Computed values

Q: What does ωB97M-V/SMD//B3LYP-D4 give for the intermediate in the aqueous cleavage of the Si-Si bond of Si(SiH3)(PH2)(OH)-SiH3 (a cluster model of silicon with phosphorus) by HF2⁻ (3 further explicit waters, etchant at 1 mol/L, associative path; at this point: adduct)?
A: The Wiberg index of the scissile Si–Si bond to the leaving group is 0.92, the IAO partial charge of the central Si is 0.85 e, the intrinsic atomic orbital (IAO) charge of the departing silicon is 0.33 e and the Wiberg bond order (WBO) of the new silicon–fluorine bond is 0.36.

Q: What does ωB97M-V/SMD//B3LYP-D4 give for the first transition state in the aqueous cleavage of the Si-Si bond of SiH2(OH)-Si(SiH3)(GeH3)2 (a cluster model of SiGe) by HF (3 further explicit waters, etchant at 1 mol/L, associative path; at this point: Si-F forms and 2 H transfers)?
A: The Wiberg index of the scissile Si–Si bond to the leaving group is 0.91, the IAO partial charge of the central Si is 0.93 e, the intrinsic atomic orbital (IAO) charge of the departing silicon is -0.14 e and the Wiberg bond index (WBI) for the incipient Si–F bond is 0.30.

Q: What does ωB97M-V/SMD//B3LYP-D4 give for the second transition state in the aqueous cleavage of the Si-Si bond of SiH(OH)-SiH2 in the ring SiH(OH)(SiH2)4 (a cluster model of amorphous silicon) by HF2⁻ (3 further explicit waters, etchant at 1 mol/L, associative path; at this point: Si-Si breaks)?
A: The Wiberg index of the scissile Si–Si bond to the leaving group is 0.26, the IAO partial charge of the central Si is 1.19 e and the intrinsic atomic orbital (IAO) charge of the departing silicon is -0.30 e.

Q: What does ωB97M-V/SMD//B3LYP-D4 give for the first transition state in the aqueous cleavage of the Si-Si bond of Si(SiH3)(OH)2-SiH3 (a cluster model of silicon) by H2F3⁻ (3 further explicit waters, etchant at 1 mol/L, associative path; at this point: Si-F forms and 3 H transfers)?
A: The Wiberg index of the scissile Si–Si bond to the leaving group is 0.92, the IAO partial charge of the central Si is 1.10 e, the intrinsic atomic orbital (IAO) charge of the departing silicon is 0.33 e and the Wiberg bond index (WBI) for the incipient Si–F bond is 0.23.

Task: estimate the ωB97M-V/SMD//B3LYP-D4 result for the first transition state in the aqueous cleavage of the Si-Si bond of Si(OH)3-SiH2OH (a cluster model of silicon) by HF2⁻ (3 further explicit waters, etchant at 1 mol/L, associative path; at this point: Si-F forms and H transfer).
Answer: Wiberg index of the scissile Si–Si bond to the leaving group 0.86, IAO partial charge of the central Si 1.50 e, intrinsic atomic orbital (IAO) charge of the departing silicon 0.74 e and Wiberg bond index (WBI) for the incipient Si–F bond 0.20

Q: What does ωB97M-V/SMD//B3LYP-D4 give for the first intermediate in the aqueous cleavage of the Si-Si bond of SiF-Si across the dimer of a nine-atom cage cut from Si(100) and capped with H (a cluster model of silicon) by OH⁻ (3 further explicit waters, etchant at 1 mol/L, associative path; at this point: adduct)?
A: The Wiberg index of the scissile Si–Si bond to the leaving group is 0.88, the IAO partial charge of the central Si is 0.81 e, the intrinsic atomic orbital (IAO) charge of the departing silicon is -0.03 e and the Wiberg bond order (WBO) of the new silicon–oxygen bond is 0.67.

Q: What does ωB97M-V/SMD//B3LYP-D4 give for the first transition state in the aqueous oxidation of the Si-Si bond of SiH2-Si on an edge of a ten-atom cage cut from silicon and capped with H, as on a (100) face (a cluster model of silicon) by H2O2 (3 further explicit waters, etchant at 1 mol/L, multistep oxidation; at this point: Si-O forms and 2 H transfers)?
A: The Wiberg index of the scissile Si–Si bond to the leaving group is 0.94, the IAO partial charge of the central Si is 0.20 e and the intrinsic atomic orbital (IAO) charge of the departing silicon is 0.29 e.

Task: estimate the ωB97M-V/SMD//B3LYP-D4 result for the first intermediate in the aqueous cleavage of the Si-Si bond of Si(OH)3-SiH3 (a cluster model of silicon) by water (3 further explicit waters, in pure water, associative path; at this point: adduct).
Answer: Wiberg index of the scissile Si–Si bond to the leaving group 0.89, IAO partial charge of the central Si 1.52 e and intrinsic atomic orbital (IAO) charge of the departing silicon 0.29 e

Q: What does ωB97M-V/SMD//B3LYP-D4 give for the second transition state in the aqueous cleavage of the Si-Si bond of Si(OH)3-SiH3 (a cluster model of silicon) by HF (2 further explicit waters, etchant at 1 mol/L, associative path; at this point: Si-Si breaks and 2 H transfers)?
A: The Wiberg index of the scissile Si–Si bond to the leaving group is 0.14, the IAO partial charge of the central Si is 1.96 e and the intrinsic atomic orbital (IAO) charge of the departing silicon is -0.30 e.

Task: estimate the ωB97M-V/SMD//B3LYP-D4 result for the first transition state in the aqueous cleavage of the Si-Si bond of Si(AsH2)(SiH3)(OH)-SiH3 (a cluster model of silicon with arsenic) by HF2⁻ (3 further explicit waters, etchant at 1 mol/L, associative path; at this point: Si-F forms).
Answer: Wiberg index of the scissile Si–Si bond to the leaving group 0.95, IAO partial charge of the central Si 0.70 e, intrinsic atomic orbital (IAO) charge of the departing silicon 0.38 e and Wiberg bond index (WBI) for the incipient Si–F bond 0.15

Task: estimate the ωB97M-V/SMD//B3LYP-D4 result for the first transition state in the aqueous oxidation of the Si-Si bond of SiH(OSiH3)2-SiH3 (a cluster model of silicon's native oxide) by peracetic acid (3 further explicit waters, etchant at 1 mol/L, multistep oxidation; at this point: Si-O forms and 2 H transfers).
Answer: Wiberg index of the scissile Si–Si bond to the leaving group 0.90, IAO partial charge of the central Si 1.21 e, intrinsic atomic orbital (IAO) charge of the departing silicon 0.27 e and Wiberg bond index (WBI) for the incipient Si–O bond 0.40

Task: estimate the ωB97M-V/SMD//B3LYP-D4 result for the intermediate in the aqueous cleavage of the Si-Si bond of Si(OH)3-SiH3 (a cluster model of silicon) by HF (6 further explicit waters, etchant at 1 mol/L, associative path; at this point: adduct).
Answer: Wiberg index of the scissile Si–Si bond to the leaving group 0.87, IAO partial charge of the central Si 1.56 e, intrinsic atomic orbital (IAO) charge of the departing silicon 0.26 e and Wiberg bond order (WBO) of the new silicon–fluorine bond 0.43